Simulation summary

At the r2SCAN meta-GGA level, an O atom (bonded to 2 Ga and 2 Zn; 3.41 Å from the defect) at an O vacancy (charge 0; the missing O was bonded to 2 Ga and 1 Zn; nearest metals Ga at 1.3 Å, Zn at 1.9 Å, Ga at 2.5 Å, Ga at 3.1 Å and Zn at 3.4 Å) in amorphous InGaZnO4 (remark: not checked against measurements; a learned potential made the glass; with the core hole its sign may differ) shows an initial-state O 1s binding-energy shift (relative to its element's mean in the defect-free film) of 0.88 eV and an initial-state O 1s binding-energy shift (relative to the same atom without the defect) of 0.18 eV.

At the r2SCAN meta-GGA level, an O atom (bonded to 1 In and 3 Zn; 3.20 Å from the defect) at an O vacancy holding one H (charge -1; as H on metal; the missing O was bonded to 1 In and 2 Zn; nearest metals Zn at 1.8 Å, Zn at 2.0 Å, In at 2.2 Å, In at 3.2 Å and Zn at 3.3 Å) in amorphous In-Zn oxide (In:Zn = 1:2) (remark: not checked against measurements; a learned potential made the glass; it may ionize in a larger cell; metals trap two of the electrons, and in HSE06 such forms are almost never as stable as charge +1; without the cell's charged background, about 0.2 eV higher per unit of positive charge; with the core hole its sign may differ) shows an initial-state O 1s binding-energy shift (relative to its element's mean in the defect-free film) of 0.38 eV and an initial-state O 1s binding-energy shift (relative to the same atom without the defect) of 0.07 eV.

At the r2SCAN meta-GGA level, an O atom (bonded to 2 In and 2 Zn; 3.20 Å from the defect) at an O vacancy holding two H (charge +2; as one H on metal and a hydroxyl; the missing O was bonded to 2 In and 2 Zn; nearest metals In at 2.0 Å, Zn at 2.5 Å, In at 2.8 Å, Zn at 3.1 Å and Zn at 3.5 Å) in amorphous In-Ga-Zn oxide (In:Ga:Zn = 1:1:2) (remark: not checked against measurements; a learned potential made the glass; without the cell's charged background, about 0.2 eV higher per unit of positive charge; with the core hole its sign may differ) shows an initial-state O 1s binding-energy shift (relative to its element's mean in the defect-free film) of 0.29 eV and an initial-state O 1s binding-energy shift (relative to the same atom without the defect) of 0.10 eV.

At the r2SCAN meta-GGA level, an O atom (bonded to 2 In and 1 Ga; 3.00 Å from the defect) at interstitial H (charge +1; as a hydroxyl; nearest metals Zn at 2.3 Å, Zn at 2.3 Å, In at 2.6 Å, In at 2.9 Å and In at 3.0 Å) in amorphous In-Ga-Zn oxide (In:Ga:Zn = 3:1:2) (remark: not checked against measurements; a learned potential made the glass; without the cell's charged background, about 0.2 eV higher per unit of positive charge; with the core hole its sign may differ) shows an initial-state O 1s binding-energy shift (relative to its element's mean in the defect-free film) of 0.20 eV and an initial-state O 1s binding-energy shift (relative to the same atom without the defect) of 0.18 eV.

According to r2SCAN meta-GGA, an O atom (bonded to 1 Ga and 2 Zn; 2.70 Å from the defect) at interstitial H (charge -1; as H on metal; nearest metals Zn at 1.7 Å, Zn at 1.7 Å, In at 2.8 Å, Ga at 3.0 Å and Zn at 3.4 Å) in amorphous indium gallium zinc oxide with an atomic ratio of In:Ga:Zn = 1:1:4 (remark: not checked against measurements; a learned potential made the glass; usually not the lowest form at this charge; without the cell's charged background, about 0.2 eV higher per unit of positive charge; with the core hole its sign may differ) has an initial-state O 1s binding-energy shift (relative to its element's mean in the defect-free film) of -0.08 eV and an initial-state O 1s binding-energy shift (relative to the same atom without the defect) of -0.11 eV.

According to r2SCAN meta-GGA, an O atom (bonded to 2 In and 1 Ga; 2.52 Å from the defect) at interstitial H (charge -1; as H on metal; nearest metals Ga at 1.8 Å, In at 1.8 Å, In at 2.9 Å, Ga at 3.0 Å and Ga at 3.3 Å) in In-Ga-O in the amorphous phase (In:Ga at. ratio 2:1) (remark: not checked against measurements; a learned potential made the glass; usually not the lowest form at this charge; without the cell's charged background, about 0.2 eV higher per unit of positive charge; with the core hole its sign may differ) has an initial-state O 1s binding-energy shift (relative to its element's mean in the defect-free film) of -0.37 eV and an initial-state O 1s binding-energy shift (relative to the same atom without the defect) of -0.06 eV.

At the r2SCAN meta-GGA level, an O atom (bonded to 3 In; 3.55 Å from the defect) at an O vacancy (charge 0; the missing O was bonded to 3 In and 1 Zn; nearest metals In at 1.9 Å, In at 2.0 Å, In at 2.4 Å, Zn at 2.7 Å and Ga at 3.6 Å) in amorphous indium gallium zinc oxide with an atomic ratio of In:Ga:Zn = 4:1:1 (remark: not checked against measurements; a learned potential made the glass; it may ionize in a larger cell; with the core hole its sign may differ) shows an initial-state O 1s binding-energy shift (relative to its element's mean in the defect-free film) of -0.04 eV and an initial-state O 1s binding-energy shift (relative to the same atom without the defect) of -0.04 eV.

At the r2SCAN meta-GGA level, an O atom (bonded to 3 Ga; 2.57 Å from the defect) at an O vacancy holding two H (charge 0; as two H on metals; the missing O was bonded to 4 Ga; nearest metals Ga at 1.6 Å, Ga at 2.1 Å, Ga at 2.3 Å, Ga at 2.3 Å and Ga at 3.2 Å) in In-Ga-O in the amorphous phase (In:Ga at. ratio 1:2) (remark: not checked against measurements; a learned potential made the glass; with the core hole its sign may differ) shows an initial-state O 1s binding-energy shift (relative to its element's mean in the defect-free film) of 0.07 eV and an initial-state O 1s binding-energy shift (relative to the same atom without the defect) of 0.02 eV.

At the r2SCAN meta-GGA level, an O atom (neighbours Ga at 1.93 Å (which has 5 O), Zn at 2.00 Å (5 O), Zn at 2.01 Å (4 O), Zn at 2.06 Å (4 O)) in Ga-Zn-O in the amorphous phase (Ga:Zn at. ratio 1:1) (pristine, quenched model 2) (remark: not checked against measurements; a learned potential made the glass) shows an initial-state O 1s binding-energy shift (relative to its element's mean in the defect-free film) of -0.11 eV.

According to r2SCAN meta-GGA, an O atom (bonded to 4 In; 2.66 Å from the defect) at interstitial H (charge +1; as a hydroxyl; nearest metals In at 2.6 Å, In at 2.7 Å, In at 2.7 Å, In at 2.8 Å and In at 3.0 Å) in In-Zn-O in the amorphous phase (In:Zn at. ratio 5:1) (remark: not checked against measurements; a learned potential made the glass; without the cell's charged background, about 0.2 eV higher per unit of positive charge; with the core hole its sign may differ) has an initial-state O 1s binding-energy shift (relative to its element's mean in the defect-free film) of 0.70 eV and an initial-state O 1s binding-energy shift (relative to the same atom without the defect) of 0.09 eV.

According to r2SCAN meta-GGA, an O atom (bonded to 2 In and 1 Ga; 3.70 Å from the defect) at interstitial H (charge +1; as a hydroxyl; nearest metals Ga at 2.4 Å, In at 2.7 Å, In at 2.8 Å, Ga at 2.9 Å and Zn at 3.0 Å) in amorphous In-Ga-Zn oxide (In:Ga:Zn = 2:1:1) (remark: not checked against measurements; a learned potential made the glass; without the cell's charged background, about 0.2 eV higher per unit of positive charge; with the core hole its sign may differ) has an initial-state O 1s binding-energy shift (relative to its element's mean in the defect-free film) of -0.02 eV and an initial-state O 1s binding-energy shift (relative to the same atom without the defect) of 0.01 eV.

At the r2SCAN meta-GGA level, an O atom (bonded to 3 In; 3.28 Å from the defect) at an O vacancy (charge +2; the missing O was bonded to 3 In; nearest metals In at 2.4 Å, In at 2.6 Å, In at 2.8 Å, In at 3.8 Å and In at 3.9 Å) in amorphous In2O3 (remark: not checked against measurements; a learned potential made the glass; without the cell's charged background, about 0.2 eV higher per unit of positive charge; with the core hole its sign may differ) shows an initial-state O 1s binding-energy shift (relative to its element's mean in the defect-free film) of -0.11 eV and an initial-state O 1s binding-energy shift (relative to the same atom without the defect) of -0.06 eV.

At the r2SCAN meta-GGA level, an O atom (bonded to 3 In; 3.15 Å from the defect) at an O vacancy holding one H (charge -1; as H on metal; the missing O was bonded to 2 In and 1 Zn; nearest metals In at 1.7 Å, In at 2.1 Å, Zn at 2.1 Å, In at 3.4 Å and In at 3.5 Å) in amorphous indium gallium zinc oxide with an atomic ratio of In:Ga:Zn = 4:2:3 (remark: not checked against measurements; a learned potential made the glass; metals trap two of the electrons, and in HSE06 such forms are almost never as stable as charge +1; without the cell's charged background, about 0.2 eV higher per unit of positive charge; with the core hole its sign may differ) shows an initial-state O 1s binding-energy shift (relative to its element's mean in the defect-free film) of -0.16 eV and an initial-state O 1s binding-energy shift (relative to the same atom without the defect) of -0.31 eV.

At the r2SCAN meta-GGA level, an O atom (bonded to 1 Ga and 2 Zn; 3.66 Å from the defect) at an O vacancy (charge 0; the missing O was bonded to 1 Ga and 2 Zn; nearest metals Zn at 1.3 Å, Ga at 1.8 Å, Zn at 2.8 Å, Ga at 3.0 Å and Zn at 3.1 Å) in amorphous Ga-Zn oxide (Ga:Zn = 2:1) (remark: not checked against measurements; a learned potential made the glass; includes a lasting rearrangement of the glass; with the core hole its sign may differ) shows an initial-state O 1s binding-energy shift (relative to its element's mean in the defect-free film) of -0.11 eV and an initial-state O 1s binding-energy shift (relative to the same atom without the defect) of 0.09 eV.

According to r2SCAN meta-GGA, an O atom (bonded to 3 In; 3.03 Å from the defect) at an O vacancy holding one H (charge +1; as H on metal; the missing O was bonded to 3 In and 1 Zn; nearest metals In at 2.0 Å, In at 2.4 Å, In at 2.5 Å, Zn at 2.9 Å and In at 3.4 Å) in amorphous In-Ga-Zn oxide (In:Ga:Zn = 5:1:3) (remark: not checked against measurements; a learned potential made the glass; the structure isn't a minimum in HSE06; without the cell's charged background, about 0.2 eV higher per unit of positive charge; with the core hole its sign may differ) has an initial-state O 1s binding-energy shift (relative to its element's mean in the defect-free film) of -0.93 eV and an initial-state O 1s binding-energy shift (relative to the same atom without the defect) of -0.08 eV.

According to r2SCAN meta-GGA, an O atom (bonded to 1 In and 2 Ga; 1.77 Å from the defect) at interstitial H (charge -1; as a hydroxyl; nearest metals Ga at 2.4 Å, In at 2.6 Å, Ga at 2.6 Å, In at 3.0 Å and Zn at 3.1 Å) in amorphous indium gallium zinc oxide with an atomic ratio of In:Ga:Zn = 2:3:1 (remark: not checked against measurements; a learned potential made the glass; metals trap two of the electrons, and in HSE06 such forms are almost never as stable as charge +1; without the cell's charged background, about 0.2 eV higher per unit of positive charge; with the core hole its sign may differ) has an initial-state O 1s binding-energy shift (relative to its element's mean in the defect-free film) of -0.36 eV and an initial-state O 1s binding-energy shift (relative to the same atom without the defect) of -0.45 eV.